According to optB86b-vdW, a 3-layer stack of α-In2Se3-type In2S3 (fourfold side down) in AbBcA BaAcB AbBcA stacking (bottom-up stacking notation, uppercase anions) (remark: not checked against measurements; rough, as the gap is nearly or fully closed) has an interlayer gap d between layers 1 and 2 from the bottom, measured between facing atomic planes of 2.916 Å and an interlayer gap d between layers 2 and 3 from the bottom, measured between facing atomic planes of 2.915 Å. According to DFT (LDA), a 5-layer stack of H-MoTe2 in AbA CaC BcB CaC AbA stacking (bottom-up stacking notation, uppercase anions) (remark: not checked against measurements) has an interlayer gap d between layers 1 and 2 from the bottom, measured between facing atomic planes of 3.331 Å, an interlayer gap d between layers 2 and 3 from the bottom, measured between facing atomic planes of 3.344 Å, an interlayer gap d between layers 3 and 4 from the bottom, measured between facing atomic planes of 3.344 Å and an interlayer gap d between layers 4 and 5 from the bottom, measured between facing atomic planes of 3.331 Å.